{"formula": "Au₂Bi₃MgSn₃", "sg": "R3m", "xc": "DFT (r2SCAN)", "shear modulus [GPa]": 8, "Young's modulus [GPa]": 22}